{"compound": "Sr2AuZn3 intermetallic", "space_group": "Fmmm", "system": "neutral Au vacancy (VAu), 36-atom cell, from the pure elements", "method": "HSE", "remark": "doubtful: it includes the strain energy of another functional's geometry", "formation energy [eV]": 1.70}
{"compound": "Y4InS2", "space_group": "P21/m", "system": "neutral Y interstitial, 28-atom cell, from the pure elements", "method": "vdW-DF-cx", "remark": "doubtful: it includes the strain energy of another functional's geometry", "formation energy [eV]": 3.07}
{"compound": "Ge11Si5", "space_group": "P3m1", "system": "neutral Ge vacancy (VGe) (site 11 of 11), 48-atom cell, Si-rich", "method": "GGA-PBEsol", "formation energy [eV]": 2.14}
{"compound": "Sc2AgSi2 (scandium silver silicide)", "space_group": "P4/mbm", "system": "neutral interstitial Xe (Xe(i)), 30-atom cell, from the pure elements", "method": "BLYP", "remark": "doubtful: it includes the strain energy of another functional's geometry", "formation energy [eV]": 7.67}
{"compound": "InGa3AsSb3", "space_group": "R3m", "system": "neutral Ga-on-In antisite, 32-atom cell, from the pure elements", "method": "r2SCAN+D4", "remark": "doubtful: it includes the strain energy of another functional's geometry", "formation energy [eV]": -0.13}
{"compound": "V2Pt3", "space_group": "I4/mmm", "system": "neutral C interstitial, 25-atom cell, Pt-rich", "method": "HSE", "remark": "doubtful: it includes the strain energy of another functional's geometry", "formation energy [eV]": 0.70}
{"compound": "Pd3CuZn2 intermetallic", "space_group": "P4/mmm", "system": "neutral Pd vacancy (VPd) (next to 4 Cu, 6 Pd and 4 Zn), 24-atom cell, from the pure elements", "method": "r²SCAN", "formation energy [eV]": 1.53}
{"compound": "IrCuAl6", "space_group": "P4/mmm", "system": "neutral Al-on-Ir antisite, 32-atom cell, from the pure elements", "method": "PET-OMat-S (machine-learned potential)", "formation energy [eV]": 2.14}
{"compound": "SrY2Al9 intermetallic", "space_group": "R-3m", "system": "neutral native Y interstitial (Y(i)), 48-atom cell, from the pure elements", "method": "r2SCAN+SOC", "formation energy [eV]": 3.02}
{"compound": "Y3Pt4Ge4 (yttrium platinum germanide)", "space_group": "C2/m", "system": "neutral native Y interstitial (Y(i)), 33-atom cell, from the pure elements", "method": "GGA-PBEsol", "formation energy [eV]": 2.35}
{"compound": "Ba2ZrTiO6 (barium zirconium titanium oxide)", "space_group": "Fm-3m", "system": "neutral Ba-on-Ti antisite defect (BaTi), 40-atom cell, from the pure elements", "method": "GGA-PBEsol", "formation energy [eV]": 9.80}
{"compound": "LaPd3In2 intermetallic", "space_group": "P6_3/mmc", "system": "neutral native La interstitial (La(i)), 36-atom cell, from the pure elements", "method": "MS-B86bl", "remark": "doubtful: it includes the strain energy of another functional's geometry", "formation energy [eV]": 1.89}
{"compound": "Pd5S2 (palladium sulfide)", "space_group": "P-1", "system": "neutral Pd vacancy (VPd) (4-fold site), 28-atom cell, S-rich", "method": "HSE", "remark": "doubtful: it includes the strain energy of another functional's geometry", "formation energy [eV]": 0.17}
{"compound": "CdSn5Te6", "space_group": "C2/m", "system": "neutral Sn vacancy (site 2 of 3), 36-atom cell, from the pure elements", "method": "GGA-PBEsol", "formation energy [eV]": 0.93}
{"compound": "TaNbP2 (tantalum niobium phosphide)", "space_group": "C2", "system": "neutral Nb vacancy (VNb) (site 2 of 2), 36-atom cell, from the pure elements", "method": "PET-OMat-S (machine-learned potential)", "formation energy [eV]": 3.67}
{"compound": "In2Ga3PAs4", "space_group": "Cm", "system": "neutral Ga vacancy (VGa) (next to 2 As and 2 P), 30-atom cell, from the pure elements", "method": "SevenNet-0+D3(BJ) (machine-learned potential)", "formation energy [eV]": 2.16}
{"compound": "Hf4Nb2C3N3", "space_group": "P2/m", "system": "neutral native C interstitial (C(i)), 24-atom cell, from the pure elements", "method": "HSE", "remark": "doubtful: it includes the strain energy of another functional's geometry", "formation energy [eV]": 5.51}
{"compound": "NbMoSe4", "system": "neutral Se vacancy (next to 2 Mo and 1 Nb) in a sheet, 36-atom cell, from the pure elements", "method": "r²SCAN", "formation energy [eV]": 2.53}
{"compound": "W3VS5Se3", "space_group": "P3m1", "system": "neutral W vacancy (Vac(W)) (site 2 of 3), 36-atom cell, from the pure elements", "method": "SevenNet-l3i5 (machine-learned potential)", "remark": "doubtful: it includes the strain energy of another functional's geometry", "formation energy [eV]": 4.68}
{"compound": "Pt3Pd3GeSi2", "space_group": "P3", "system": "neutral Pt vacancy (VPt), 27-atom cell, from the pure elements", "method": "r²SCAN", "formation energy [eV]": 1.41}
{"compound": "GaAl7N8 (gallium aluminum nitride)", "space_group": "Amm2", "system": "neutral Ga vacancy (VGa), 64-atom cell, from the pure elements", "method": "LAK", "remark": "doubtful: it includes the strain energy of another functional's geometry", "formation energy [eV]": 6.22}
{"compound": "Ga8P3As2Sb3", "space_group": "P3m1", "system": "neutral native P interstitial (P(i)), 48-atom cell, from the pure elements", "method": "GAM", "remark": "doubtful: it includes the strain energy of another functional's geometry", "formation energy [eV]": 2.41}
{"compound": "BeCdSSe", "space_group": "P3m1", "system": "neutral native S interstitial (S(i)), 36-atom cell, from the pure elements", "method": "MS-PBEl", "remark": "doubtful: it includes the strain energy of another functional's geometry", "formation energy [eV]": 0.28}
{"compound": "LuBiO4 (lutetium bismuth oxide)", "space_group": "C2/c", "system": "neutral Lu vacancy (VLu), 24-atom cell, from the pure elements", "method": "r²SCAN", "formation energy [eV]": 15.21}
{"compound": "In5Al2As7 (indium aluminum arsenide)", "space_group": "I-4m2", "system": "neutral In-on-Al antisite defect (InAl), 28-atom cell, from the pure elements", "method": "LDA", "remark": "doubtful: it includes the strain energy of another functional's geometry", "formation energy [eV]": 0.40}
{"compound": "Cs2MoCl4I2", "space_group": "I4/mmm", "system": "neutral Cl vacancy (VCl), 36-atom cell, from the pure elements", "method": "PET-OMat-S (machine-learned potential)", "formation energy [eV]": 1.70}
{"compound": "RuPt4Pd3 intermetallic", "space_group": "I4/mmm", "system": "neutral Pd vacancy (VPd) (next to 8 Pt and 4 Ru), 32-atom cell, from the pure elements", "method": "r²SCAN", "formation energy [eV]": 0.81}
{"compound": "Sn3Si5C3Ge5", "space_group": "Pm", "system": "neutral C-on-Ge antisite (site 2 of 5), 32-atom cell, from the pure elements", "method": "PET-MAD-S 1.6 (machine-learned potential)", "formation energy [eV]": 1.69}
{"compound": "PdPtCo2Ge2", "space_group": "P4mm", "system": "neutral Co-on-Pd antisite, 24-atom cell, from the pure elements", "method": "r2SCAN+rVV10", "formation energy [eV]": 0.70}
{"compound": "Sc3Si5", "space_group": "P31m", "system": "neutral Si-on-Sc antisite, 24-atom cell, Sc-rich", "method": "AM05", "remark": "doubtful: it includes the strain energy of another functional's geometry", "formation energy [eV]": 4.63}
{"compound": "MoI3", "space_group": "Pmmn", "system": "neutral Mo-on-I antisite (site 2 of 4), 32-atom cell, Mo-rich", "method": "rVV10", "remark": "doubtful", "formation energy [eV]": 3.11}
{"compound": "TaNbMoRh", "space_group": "F-43m", "system": "neutral Rh-on-Nb antisite, 32-atom cell, from the pure elements", "method": "PET-MAD-S 1.6 (machine-learned potential)", "formation energy [eV]": 0.19}